DFT results

- wurtzite CdTe (P63mc), +3% biaxial strain in the (0001) plane, other dimensions held: revPBE hole mass (harmonic mean over directions) 0.127 m_e, energy relative to the unstrained cell 14.55 meV/atom, mean in-plane stress, positive in tension 1.955 GPa [expt.: unstrained CdTe (zincblende, F-43m): hole mass 0.63 m_e (300 K)]
- InSe, sheet: DFT (PBEsol) hole mass (harmonic mean over directions) 3.943 m_e
- ilmenite CdTiO3 (R-3): DFT-LDA (remark: doubtful) hole mass (harmonic mean over directions) 1.378 m_e
- GaAlAsSb (No. 156), (0001) plane strained biaxially by +1%: PBE+D4 (remark: doubtful: the gap is so narrow that the bands may be inverted) hole mass (harmonic mean over directions) 0.127 m_e
- natisite-type Li2TiGeO5, under an applied pressure of 15 GPa: DFT (PBEsol) hole mass (harmonic mean over directions) 1.367 m_e
- orthorhombic ZnGeN2, (001) plane strained biaxially by +1.5%: DFT-LDA hole mass (harmonic mean over directions) 0.443 m_e, energy relative to the unstrained cell 6.373 meV/atom, mean in-plane stress, positive in tension 5.949 GPa
- wurtzite AlSb (P63mc), +0.5% biaxial strain in the (11-20) plane: DFT (PBE) hole mass (harmonic mean over directions) 0.194 m_e, energy relative to the unstrained cell 0.464 meV/atom, mean in-plane stress, positive in tension 0.515 GPa [expt.: unstrained AlSb (zincblende, F-43m): hole mass 0.4 m_e (300 K)]
- rosiaite (PbSb2O6), (10-10) plane strained biaxially by +0.8%: r2SCAN+rVV10+SOC hole mass (harmonic mean over directions) 0.669 m_e, energy relative to the unstrained cell 0.972 meV/atom, mean in-plane stress, positive in tension 1.336 GPa
- In2SeS (No. 187): PBE+D3 hole mass (harmonic mean over directions) 0.164 m_e
- cubic SrSnO3 (Pm-3m), at 7.5 GPa: r2SCAN meta-GGA (remark: doubtful) hole mass (harmonic mean over directions) 1.031 m_e
- Ba2TiSnO6 (No. 38), +2.4% strain along the [100] axis, no transverse cell relaxation: GLLB-SC (remark: doubtful) hole mass (harmonic mean over directions) 1.374 m_e
- Sc2In3Al3N8 (Cmm2): DFT-LDA hole mass (harmonic mean over directions) 0.853 m_e